Relaxed structures from a DFT study of tricarbonyl(2,3-dimethylbutadiene)ruthenium adsorbed on bare Ru(0001)

They can include metastable forms and reference structures, such as a clean host or a free molecule. Learned potentials proposed many of the starting structures, and made any amorphous part.

A slab (C9H10O3Ru65), relaxed in r2SCAN+rVV10 with the first 32 atoms held:
87
Lattice="10.788 0 0 -5.394 9.3427 0 0 0 27" pbc="T T F"
Ru 0 1.557 5
Ru 2.697 1.557 5
Ru 5.394 1.557 5
Ru 8.091 1.557 5
Ru -1.349 3.893 5
Ru 1.349 3.893 5
Ru 4.045 3.893 5
Ru 6.743 3.893 5
Ru -2.697 6.229 5
Ru 0 6.229 5
Ru 2.697 6.229 5
Ru 5.394 6.229 5
Ru -4.045 8.564 5
Ru -1.349 8.564 5
Ru 1.349 8.564 5
Ru 4.045 8.564 5
Ru 1.349 0.779 7.126
Ru 4.045 0.779 7.126
Ru 6.743 0.779 7.126
Ru 9.44 0.779 7.126
Ru 0 3.114 7.126
Ru 2.697 3.114 7.126
Ru 5.394 3.114 7.126
Ru 8.091 3.114 7.126
Ru -1.349 5.45 7.126
Ru 1.349 5.45 7.126
Ru 4.045 5.45 7.126
Ru 6.743 5.45 7.126
Ru -2.697 7.786 7.126
Ru 0 7.786 7.126
Ru 2.697 7.786 7.126
Ru 5.394 7.786 7.126
Ru -1.346 3.88 9.229
Ru 4.057 3.891 9.248
Ru 6.749 3.886 9.225
Ru -2.699 6.235 9.212
Ru 0.016 6.227 9.229
Ru -4.048 8.569 9.237
Ru -1.335 8.56 9.226
Ru 0.01 1.556 9.262
Ru 2.707 1.555 9.252
Ru 5.398 1.555 9.258
Ru 8.105 1.552 9.257
Ru 1.353 3.886 9.251
Ru 2.713 6.226 9.253
Ru 5.418 6.214 9.258
Ru 1.346 8.553 9.258
Ru 4.047 8.57 9.252
Ru 1.352 0.809 11.284
Ru 4.057 0.818 11.32
Ru 6.783 0.8 11.288
Ru 9.438 0.775 11.292
Ru 0.003 3.082 11.318
Ru 2.703 3.119 11.29
Ru 5.399 3.134 11.292
Ru 8.064 3.089 11.28
Ru -1.306 5.428 11.329
Ru 4.034 5.42 11.291
Ru 1.404 5.47 11.289
Ru -2.708 7.788 11.335
Ru 2.672 7.786 11.29
Ru 5.371 7.799 11.32
Ru 6.773 5.448 11.405
Ru 0.048 7.746 11.388
C -1.298 8.357 12.807
C 6.637 6.711 12.992
C -1.168 4.74 13.131
O 4.142 0.143 13.367
O 5.639 7.264 13.466
Ru -2.222 6.527 13.637
O -0.719 3.776 13.688
H -2.912 8.978 14.897
H 7.953 4.189 15.188
C -2.924 7.931 15.172
C -2.889 5.266 15.311
H -3.877 7.564 15.527
H 0.421 7.741 15.523
H 6.92 5.642 15.578
C -1.707 7.354 15.628
H -0.595 9.185 15.622
H 0.425 5.51 15.704
C -1.7 5.929 15.733
C -0.487 8.158 15.96
H -0.596 4.126 16.104
C -0.485 5.2 16.218
H -0.357 8.163 17.047
H -0.353 5.425 17.281
